[r2SCAN+rVV10] hydroxylated wurtzite ZnO(0001) (5.6 bridging OH/nm²) following adsorption of 3.7 HCl/nm², A = 1.08 nm² per surface cell (remark: a rebuilt layer, which a real surface needn't reach; from a provisional projection; the polar slab has an unscreened field): mean Cl-Zn ICOHP for added Cl bonded to 1 Zn = -1.99 eV, average covalent bond order ICOBI between Cl and Zn for newly added Cl bonded to 1 Zn = 0.29